First-principles data

With r2SCAN meta-GGA, we obtain for the (100) surface of Ti2Zn5Si [Pbam] (10.9 Å film) a DOS within ~0.2 eV of EF of 0.549 states/eV per atom.